r2SCAN+rVV10 run on O2 adsorbed on GaN(10-10), with one F on each top Ga and one H on each top N, coverage 1.01 per nm², reacted: split into NOH (with NH from the surface, unbound) and O (on Ga), 1 O-O bond opened (remark: not checked against measurements; other products may be lower) finished: reactive adsorption energy from the gas (negative if exothermic) = -1.06 eV
rev-vdW-DF2//r2SCAN+rVV10 run on O3 on α-cristobalite SiO2 (101) with 4.9 Si-H groups per square nanometre, coverage 0.61 per nm², reacted: split into OH (with H from the surface, on Si) and O2H (with H from the surface, on Si), 1 O-O bond opened (remark: not checked against measurements; other products may be lower) finished: reactive adsorption energy from the gas (negative if exothermic) = -7.11 eV
ωB97M-V//r2SCAN+rVV10 run on WF6 on an initially clean, non-crystalline HfO2 surface, coverage 0.84 per nm², reacted: split into WF5 (on Hf and O) and F (on Hf), 1 W-F bond opened (remark: not checked against measurements; one small patch, and a learned potential made the glass; other products may be lower) finished: reactive adsorption energy from the gas (negative if exothermic) = -3.44 eV
ωB97M-V//r2SCAN+rVV10 run on Ti(OiPr)4 adsorbed on bare rutile TiO2(110), coverage 0.65 per nm², reacted: split into TiC9H21O3 (on O and Ti) and C3H7O (on Ti), 1 Ti-O bond opened (remark: not checked against measurements; depends on the slab's thickness; other products may be lower) finished: reactive adsorption energy from the gas (negative if exothermic) = -3.50 eV
RPBE-D3//r2SCAN+rVV10 run on NF3 adsorption on clean P4_2/mnm SnO2(110), coverage 0.78 per nm², reacted: split into NO (with O from the surface, unbound) and 3 × F (on Sn), 3 F-N bonds opened (remark: not checked against measurements; depends on the slab's thickness; other products may be lower) finished: reactive adsorption energy from the gas (negative if exothermic) = -5.69 eV
rev-vdW-DF2//r2SCAN+rVV10 run on trifluoroacetylacetone (enol) adsorbed on bare monoclinic ZrO2(-111), coverage 0.75 per nm², reacted: split into C5H4O2F3 (on Zr) and H (on O), 1 O-H bond opened (remark: not checked against measurements; other products may be lower) finished: reactive adsorption energy from the gas (negative if exothermic) = -2.41 eV